Simulation summary

bixbyite indium oxide, substitutional Cr impurity at the In site (Cr(In)), net charge +2, electron spin 1/2, host In site with 6 bonds to O averaging 2.19 Å, symmetry close to C2
functional: HSE06
total chromium spin population: 1.17 electrons
total indium spin population: 0.02 electrons
total oxygen spin population: -0.19 electrons